Within r2SCAN+rVV10, an orthorhombic PdN₂Se(010) slab in #63 (terminated by 2 N over Se) is found to have an outer atoms move out from slab middle (N) of 0.00 Å. Within DFT (r2SCAN), an orthorhombic intermetallic CaMgAg(001) slab in #62 (terminated by Ca over Ag) is found to have an outer atoms move out from slab middle (Ca) of -0.11 Å. Within DFT (r2SCAN), the (11-20) surface of Sc2(CN2)3 in R-3c (ending in CN4 over 2 C) is found to have an outer atoms move out from slab middle (C) of 0.00 Å. Within DFT (r2SCAN), the (101̄) surface plane of monoclinic lithium barium niobium nitride (Li₃Ba₂NbN₄) in #15 (terminated by Ba over N) is found to have an outer atoms move out from slab middle (Ba) of -0.10 Å. Within DFT (r2SCAN), the (101̄0) surface plane of trigonal strontium lanthanum copper silicide (SrLaCu₂Si₂) in #164 (terminated by Cu (out of CuSi) over Si (out of CuSi) and SrLa) is found to have an outer atoms move out from slab middle (Cu) of -0.30 Å. The (100) surface plane of tetragonal niobium vanadium oxide (Nb₂VO₆) in #136 (terminated by 3 O over Nb₂V) was studied in DFT (r2SCAN), where its outer atoms move out from slab middle (O) equals 0.09 Å. The (010) surface plane of orthorhombic gallium vanadium oxide (Ga₂V₃O₈) in #64 (terminated by O over V) was studied in DFT (r2SCAN), where its outer atoms move out from slab middle (O) equals -0.06 Å. a triclinic C₁₀H₈CoN₆O₄S₂(011) slab in #2 (terminated by a half layer of S over a half layer of CN, a half layer of Co, a half layer of CN, a half layer of S and HO) was studied in r2SCAN+rVV10, where its outer atoms move out from slab middle (S) equals -0.42 Å. The (110) surface plane of tetragonal bismuth nickel oxide (Bi₂NiO₆) in #136 (terminated by O over 2 O) was studied in DFT (r2SCAN), where its outer atoms move out from slab middle (O) equals 0.05 Å. Within DFT (r2SCAN), a tetragonal intermetallic Sr₂LaPt(100) slab in #129 (terminated by Sr₂LaPt over Sr₂LaPt) is found to have an outer atoms move out from slab middle (Sr) of 0.00 Å, an outer atoms move out from slab middle (La) of -0.19 Å and an outer atoms move out from slab middle (Pt) of -0.13 Å. Within r2SCAN+rVV10, the (112̄0) surface plane of rhombohedral barium yttrium manganese sulfide (Ba₃YMnS₆) in #167 (terminated by 2 Ba over 2 S) is found to have an outer atoms move out from slab middle (Ba) of -0.28 Å. a monoclinic Sr₄Te₃Se(010) slab in #13 (terminated by Sr₂Te₂ over Sr₂TeSe) was studied in r2SCAN+rVV10, where its outer atoms move out from slab middle (Sr) equals -0.18 Å and its outer atoms move out from slab middle (Te) equals 0.06 Å. The (100) surface plane of monoclinic hafnium niobium carbide (HfNb₅C₄) in #12 (terminated by Nb₂C over HfNbC₂) was studied in DFT (r2SCAN), where its outer atoms move out from slab middle (Nb) equals -0.10 Å and its outer atoms move out from slab middle (C) equals 0.07 Å. Within DFT (r2SCAN), an alpha-FeP₄(001) slab (terminated by a half layer of P over P, 2 P and Fe) is found to have an outer atoms move out from slab middle (P) of -0.25 Å. Within DFT (r2SCAN), a half-Heusler RuNbSb(110) slab in #216 (terminated by RuNbSb over RuNbSb) is found to have an outer atoms move out from slab middle (Nb) of -0.15 Å, an outer atoms move out from slab middle (Sb) of 0.20 Å and an outer atoms move out from slab middle (Ru) of -0.16 Å. Within DFT (r2SCAN), the (100) surface of Ta5Sb4 in I4/m (ending in Sb over Ta) is found to have an outer atoms move out from slab middle (Sb) of 0.42 Å.